DFT results

According to r²SCAN, MgRu2O6 [P-31m, #162] has a C11 of 245 GPa, a C12 of 93.3 GPa, a C13 of 86.6 GPa, a C33 of 153 GPa, a C44 of 65.8 GPa and a C15 of -10.8 GPa.
According to r²SCAN, Sr3ZnGa2 [Cmmm, #65] has an unscreened Drude plasma energy of 4.91 eV, a smallest principal value of unscreened ħω_p of 4.78 eV, a lowest plasmon energy of 10.60 eV, a −Re(ε)/Im(ε) at a wavelength of 633 nm of 0.79, a solar absorptivity of the opaque material of 33 % and a T_lum (film thickness 10 nm) of 38 %.